DFT results

| formula | symmetry | case | functional | B_0 [GPa] | lab value |
|---|---|---|---|---|---|
| ordered MoTe0.5S0.5Se | R3m, No. 160 | SL with (m, n) = (1, 1) | LDA | 54 | - |
| NiPd | P4/nmm, No. 129 | SL with (m, n) = (2, 2) | MACE-MPA-0 (machine-learned potential) | 180 | - |
| LaBiTe2F2 | P3m1 | 1 + 1 superlattice | PBEsol | 47 | - |
| NiAgCu2 | P4/mmm | - | EAM (force field) | 112 | - |
| Li4Hf2TaV | Pmm2, No. 25 | SL with (m, n) = (1, 1) | PET-OMAD-S (machine-learned potential) | 62 | - |
| ZrSnSi4C2Ge4 | Pmm2, No. 25 | SL with (m, n) = (1, 1) | SevenNet-0 (machine-learned potential) | 88 | - |
| CuNiInSb | P21, No. 4 | SL with (m, n) = (2, 2) | SevenNet-0 (machine-learned potential) | 89 | - |
| FePdNiPt | P4/mmm, No. 123 | SL with (m, n) = (1, 1) | EAM (force field) | 180 | - |
| rutile titanium dioxide | - | - | rigid-ion Morse (force field) | 227 | bulk modulus 215.5 GPa (rutile, adiabatic, ultrasonic) |
| HfScN2 | P4/mmm, No. 123 | SL with (m, n) = (1, 1) | SevenNet-l3i5 (machine-learned potential) | 238 | - |
| SnGeSi4 | I-4m2 | 1 + 1 superlattice | rSCAN | 81 | - |
| Co2AgZn | C2/m, No. 12 | - | PET-OMat-S (machine-learned potential) | 130 | - |
| BeBr2 | Ibam | - | SevenNet-0+D3(BJ) (machine-learned potential) | 17 | - |
| ZrHfCN | P4/mmm, No. 123 | - | PBEsol | 261 | - |
| ordered Ga0.5Al0.5Sb0.5As0.5 | Pc, No. 7 | SL with (m, n) = (2, 2) | PET-OMAD-S (machine-learned potential) | 56 | - |
| Fe2Ni2Co | P4/m, No. 83 | SL with (m, n) = (1, 1) | MEAM (force field) | 195 | - |